Computed values

Compound, Space group, Case, Method, Remark, Result, experiment
LiCoC4O4, #215, at p = 6 GPa, DFT (LDA), -, computed smallest valence-to-conduction band gap at the same k-point 4.139 eV, -
KSc2NbO6, #146, -, DFT (PBEsol), -, threshold energy for strong absorption (10 per micrometer) 3.797 eV; R(589 nm) 15.99 %; n(589 nm) 2.333; extinction coefficient k at 589 nm 0.000; n(193 nm) 2.016; extinction coefficient k at 193 nm 1.254, -
SrPd2In, R-3m, -, DFT (r2SCAN), doubtful, average Fermi velocity 7.050 10⁵ m/s, -
In3Al2P3As2, R3m, -, N12, -, computed band gap 0.75 eV, -
GeSb2S4, #119, -, optB88-vdW, doubtful: it includes the strain energy of another functional's geometry, E_form -0.24 eV per atom, -
WSi2, Pnma, -0.8% biaxial strain in the (001) plane, hybrid DFT (HSE06), -, computed band gap 0.00 eV, "WSi2 (hexagonal, P6222): band gap = 0.4 eV (film, resistivity vs temperature)"
MnNi5P, #123, -, PBEsol+DMFT, -, highest long-lived on-site d-electron moment in the paramagnetic (PM) phase 3.584 μB; largest instantaneous d-electron local moment 3.735 μB, -
MoPd7Pt, Imm2, -, EAM (force field), -, lowest zone-center optical phonon frequency (negative if imaginary) 95.82 cm^-1, -
In4Al2P3Sb2As, R3, -0.75% biaxial strain in the (10-10) plane, hybrid DFT (HSE06), -, lattice parameter c 20.84 angstrom; density 4.790 g/cm³; average nearest-neighbor distance ⟨dNN⟩ 2.541 angstrom; shortest Sb–neighbor distance in the first coordination shell 2.637 angstrom; maximum first-shell bond length around antimony 2.750 angstrom; ε⊥ (normal to the (10-10) plane) 0.555 %, -
SrPtGa2Sn, I4mm, at 10 GPa, DFT (PBEsol), -, average volume per atom 19.9 Å3/atom, -
C7H6N4Se3, P-1, on the lattice of C7H6N4S3, AK13, doubtful, CBM effective mass 3.11 m₀, -
Li3AuS2, #155, -, SG4, without LO-TO splitting, maximum zone-center phonon frequency (no LO-TO splitting) 481 cm^-1, -